First-principles data

Pt2PTe3 [No. 164]
functional: MACE-MPA-0 (machine-learned potential)
heat of formation: -0.32 eV atom⁻¹

Pb2Si2GeC3 [Amm2]
functional: r2SCAN meta-GGA
atomic volume: 17.0 A^3/atom